Computed values

Sc4SiSe3 (I4/mmm), neutral silicon antisite on the selenium site (site 2 of 2), 32 atoms per supercell | MS-PBEl | density of states within about 0.4 eV of the Fermi level 0.328 states/eV per atom
Y2Ir4RhB4 (Fmmm), neutral iridium monovacancy (site 2 of 2), 33-atom cell, chemical potentials of the pure elements | HSE06 hybrid DFT (remark: doubtful: it includes the strain energy of another functional's geometry) | formation energy 3.3 eV
Rh2Pt (Pnma), neutral rhodium monovacancy (site 1 of 2), 24 atoms per supercell | BEEF-vdW | density of states within about 0.4 eV of the Fermi level 1.578 states/eV per atom
La2Au4Ag3 (Fmmm), (001) face, film thickness 21.7 Å | r²SCAN+SOC | density of states within about 0.2 eV of the Fermi level 0.498 states/eV per atom
MoReS3Se (P2/m), sheet, 3 layers | r²SCAN+D3(BJ) (remark: doubtful) | work function 4.7 eV
PbMn2Br6, chlorine replacing bromine (next to 3 Mn) in a sheet, 1 out of 18 | DFT (PBEsol) | ionization energy 5.9 eV
MgAs2O6 (P-31m) | WC | calculated widest gap near the Fermi level 3.094 eV | calculated gap between filled and empty levels 3.094 eV
Ru4BeSn7 (Cm), middle dopant–dopant configuration | r2SCAN meta-GGA | density of states within about 0.4 eV of the Fermi level 0.547 states/eV per atom
NaCrSi2O6 (C2/c), neutral Na-on-Cr antisite, 40-atom cell | r2SCAN meta-GGA | mean outward shift of the defect site's first shell of neighbours 0.211 Å | largest shift of a host atom 0.311 Å
CaMg5Se6 (C2/m), neutral magnesium monovacancy (site 3 of 3), 36 atoms per supercell | r2SCAN meta-GGA | mean outward shift of the defect site's first shell of neighbours 0.083 Å | largest shift of a host atom 0.118 Å
Ti2Nb2CN3 (P4/mmm) | SOGGA (remark: doubtful: it includes the strain energy of another functional's geometry) | formation energy -1.4 eV per atom
Y2Ge3 (Immm) | DFT-LDA | density of states within about 0.2 eV of the Fermi level 0.376 states/eV per atom
MgYPt2 (P4/mmm), (110) surface, 7.3 Å film | HSE12+SOC | calculated band gap 0.0 eV
Ba2CaUO6 (P21/c), (010) face, film thickness 6.1 Å | DFT (PBEsol) | calculated smallest direct gap 1.461 eV
Hf6NiSe2 (P-62m), (10-10) face, film thickness 19.0 Å | r2SCAN meta-GGA | mean distance to the nearest neighbour 2.697 Å | distance between the film's outermost nuclei 17.52 Å | shortest distance between two atoms 2.503 Å
Mg2ZrRh (C2/m) | HSE06 hybrid DFT | density of states within about 0.4 eV of the Fermi level 0.422 states/eV per atom
Mn3Ga2Al (Cmmm), (100) face, film thickness 7.6 Å | r2SCAN meta-GGA (remark: doubtful) | density of states within about 0.2 eV of the Fermi level 0.567 states/eV per atom | spin polarisation near the Fermi level -26.29 %
L12 AuCu3 (Pm-3m), (311) face, film thickness 4.5 Å | r2SCAN meta-GGA | density of states within about 0.2 eV of the Fermi level 0.319 states/eV per atom
Ga2AsSb (P21), (001) face, film thickness 10.9 Å | HSE06 hybrid DFT | work function 3.9 eV
In2Al5GeSb6 (P1), short dopant–dopant distance | HSE06 hybrid DFT | calculated gap between filled and empty levels 0.000 eV | largest spin moment on one atom 0.000 μB
Co5NiCu (R3m), (11-20) face, film thickness 6.1 Å | r²SCAN+rVV10 | density of states within about 0.2 eV of the Fermi level 0.797 states/eV per atom | spin polarisation near the Fermi level -63.18 % | largest spin moment on one atom 2.129 μB
Be2SeTe (I-42d) | r2SCAN meta-GGA (remark: doubtful) | electron effective mass 0.34 electron masses
CsRb3Cu2P2 (Pm), potassium replacing cesium, 1 out of 4 | PET-MAD-S 1.6 (machine-learned potential) | substitution energy 0.0 eV
Al4P2AsSb (P3m1), (11-20) face, film thickness 8.0 Å | r2SCAN meta-GGA | electron affinity 3.8 eV
YZnGa2 (P4/mmm), neutral gallium antisite on the zinc site, 32 atoms per supercell | r²SCAN+SOC | density of states within about 0.4 eV of the Fermi level 0.311 states/eV per atom
ZnIn2 (Fm-3m), silver replacing indium, 1 out of 16 | r2SCAN meta-GGA | substitution energy 0.2 eV
CdI2-type calcium iodide (P-3m1) | GW (G₀W₀@PBEsol) | calculated smallest direct gap 5.950 eV
ZrBi (P4/nmm), (001) face, film thickness 12.6 Å | r2SCAN meta-GGA | surface energy 0.2 J/m²
Na3VBr6 (C2), (100) face, film thickness 13.4 Å | r2SCAN meta-GGA | ionization energy 6.0 eV
InGa3TeSe3 (P1) | DFT-LDA | calculated gap between filled and empty levels 0.050 eV
FeBiO4 (I41md), (110) face, film thickness 4.8 Å | DFT (PBEsol) | largest spin moment on one atom 1.967 μB
In5Al2As4Sb3 (Cm), Ga substituting for Al (next to 3 As and 1 Sb), 1 in 6 | DFT (PBEsol) | calculated gap between filled and empty levels 0.000 eV